Computed values

Formula & Symmetry & Case & Method & Remark & Result & measured \\
\hline
TaN & P-62m & (10-10) surface, 12.0 Å film & PBE & - & work function φ 3.98 eV & TaN (phase not stated): work function 4.3 eV (film, approximate, gate metal) \\
B1 lithium hydride & - & (110) facet, 7.0 Å thin film & HSE03 & - & calculated minimum direct energy gap 3.691 eV & - \\
Bi4O4Cl3Br & Amm2 & sheet, 1 layer & PBE+D3(BJ) & - & conduction band minimum below the vacuum level 4.71 eV & - \\
BP & R-3m & (11-20) surface, 9.7 Å film & HSE06 & - & E$_{vac}$ − E$_{VBM}$ 5.81 eV & - \\
CdAl4 & R-3m & neutral Cd vacancy, 35-atom cell, Cd-rich & optB88-vdW & doubtful: it includes the strain energy of another functional's geometry & formation enthalpy -0.51 eV & - \\
hexagonal TiSiC$_2$ & P6$_3$mc & - & LDA & - & directional harmonic mean hole mass ⟨1/m$_h$*⟩⁻¹ 0.721 m0 & - \\
rhombohedral AgCuAl$_2$ & R3m & (11-20) facet, 8.6 Å thin film & r2SCAN & - & calculated energy band gap 0.00 eV & - \\
MgCdZnTe3 & P63mc & - & PBEsol & - & formation energy from the elements -0.50 eV per atom & - \\
tetragonal ordered In$_{0.6}$Al$_{0.4}$P & I-4m2 & - & PBEsol & - & S-wave velocity of the polycrystalline material 3.045 km s⁻¹; Debye temperature from elastic constants 354.4 K & - \\
rhombohedral MnFePtNi & R3m & - & PBEsol & not the ground state & net magnetic moment μ 1.73 μ_B/atom & - \\
WGeSi & - & (001) film, approximately 12 Å in thickness, {110}-oriented in the parent tetragonal frame, platinum in place of the outermost germanium & r2SCAN & - & calculated energy band gap 0.00 eV & - \\
monoclinic ordered Hf$_{0.5}$Zr$_{0.5}$SeTe & P2/m & sheet, 2-layer & rVV10 & - & cleavage energy E$_{cl}$ 0.42 J m⁻² & - \\